{"compound": "oxygen vacancy near the a-HfO2/a-InGaZnO4 interface", "system": "0.7 Å into the amorphous HfO2 from interface 2, total charge +2, reaction: H in the O vacancy + H on a nearby anion → the vacancy + H2", "method": "HSE06 + transition-state theory with a kT/h prefactor", "remark": "one path at one site in one model; not checked against measurements", "log10 k_r (s⁻¹, ZPE-corrected, T = 125 °C)": 9.7, "log10 k_r (s⁻¹, ZPE-corrected, T = 400 °C)": 11.2}
{"compound": "SiO2 on fully strained Si0.75Ge0.25(001) (a_∥ = a_Si)", "system": "Si dangling bond (backed by two Si and one Ge, a centre of the Pb family) near the interface, 0.9 Å into the Si0.75Ge0.25 from interface 1, total charge 0, reaction: Si-H + HF → Si-F + H2", "method": "RPBE + transition-state theory with a kT/h prefactor", "remark": "one path at one site in one model; the products have a lower arrangement; not checked against measurements", "log10 k_r (s⁻¹, ZPE-corrected, T = 125 °C)": -9.7, "log10 k_r (s⁻¹, ZPE-corrected, T = 400 °C)": -0.2}